Computed values

Calculations on RbAuInCl6 (C2, monoclinic) with HSE06 yield a calculated min. direct gap of 1.85 eV and a calculated energy gap including spin-orbit interaction of 1.71 eV.
With r2SCAN, we obtain for K2TiSnO4 (Pmmn) a mean atomic volume of 18 A^3/atom.
Calculations on C18H12CuN2O2 (P21/c) with r²SCAN+rVV10 yield a mean atomic volume of 9 A^3/atom.
Calculations on Ir2Ga5 (C2/c, monoclinic) with r2SCAN yield an avg. Bader charge (Ir) of -1.36 e and an avg. Bader charge (Ga) of 0.54 e.